First-principles data

With HSE06, we obtain for NbTiSi4 (No. 38) (remark: doubtful: it includes the strain energy of another functional's geometry) a formation energy of -0.52 eV atom⁻¹.

With revPBE0, we obtain for LiIrSe2 (R-3m) (+3% biaxial strain in the (11-20) plane) a calculated energy band gap of 2.38 eV.